Calculated properties

Pt2PdSi (Pmc21)
functional: PBEsol
density of states within about 0.2 eV of the Fermi level: 0.438 states/eV per atom

Se4TaV (P-6m2)
functional: r2SCAN
density of states within about 0.2 eV of the Fermi level: 0.423 states/eV per atom
spin polarisation near the Fermi level: 7.80 %
largest spin moment on one atom: 1.138 μB

Bi2O2Te (bismuth oxytelluride) (R3m)
functional: PBEsol
remark: doubtful: it includes the strain energy of another functional's geometry
energy of formation: -0.69 eV per atom

BaTiO3 (barium titanate) (Pm-3m), using the SrTiO3 cell parameters
functional: PBEsol0
calculated band gap: 3.95 eV
expt.: unstrained BaTiO3 (Pm-3m): band gap 3.41 eV (thermal gap from high-temperature equilibrium conductivity (above 600 C), conductivity minimum vs PO2)